Computed values

The reaction Al(NH3)* + 3 F* → AlF3(NH3)(g) at the added Al atom (originally bonded to 5 F) on α-AlF3(01-12) with an added AlF3 monomer (1.92 nm² surface cell) was studied in RPBE//r2SCAN+rVV10 (remark: not checked against measurements; a state may be metastable), where its energy cost of releasing the etch product from the surface into the gas phase equals 1.10 eV.